Calculated properties

With HSE06@PBE, we obtain for In2Au2O3S3 [No. 5] (biaxial ε∥ = +1%, (100) plane) a calculated minimum direct energy gap of 1.507 eV.
With GGA-PBEsol, we obtain for Au2ZnSnSe4 [No. 121] a ΔEf of -0.19 eV/atom.
Calculations on Cd2SnMgO4 [No. 25] (biaxial ε∥ = -1.6%, (001) plane) with rev-vdW-DF2 yield a calculated minimum direct energy gap of 1.720 eV.
Calculations on a 2D sheet of As2SeS2 with HSE yield a calculated minimum direct energy gap of 3.176 eV.
Measurements on unstrained SiC (α, P63mc) find a band gap of 3.03 eV (0 K, indirect). With PBEsol+D3, we obtain for B1 SiC (biaxial ε∥ = +3%, (001) plane) a calculated E_gap of 0.00 eV.
With r²SCAN, we obtain for RhIrO4 [No. 65] a density of states within about 0.2 eV of the Fermi energy of 0.501 states/eV per atom.
With MACE-MPA-0 (machine-learned potential), we obtain for CdO [No. 216] (+2% biaxial strain in (110), no Poisson relaxation) a lowest zone-center optical phonon frequency (negative if imaginary) of 277.8 cm^-1.
With GGA-PBEsol, we obtain for Li2ThN2 [No. 147] (3 GPa) a lowest zone-center optical phonon frequency (negative if imaginary) of 22.55 cm^-1, a ⟨ε∞⟩ of 7.159, a long-wavelength index of refraction (isotropic average) of 2.675 and an extraordinary minus ordinary refractive index of -0.396.